Simulation summary

Q: What does DFT (r2SCAN) give for a SiZrO₄/InGaSb₂ gate stack (remark: a learned potential made the glass; this method failed its lab check)?
A: The volumetric mass density of the gate dielectric is 3.390 g/cm3 and the relative permittivity of the insulating film at optical frequencies is 2.972.

Task: estimate the DFT (r2SCAN) result for a Hf₀.₆Mg₀.₄O₁.₆/GaN gate stack (remark: a learned potential made the glass).
Answer: volumetric mass density of the gate dielectric 7.271 g/cm3 and relative permittivity of the insulating film at optical frequencies 3.674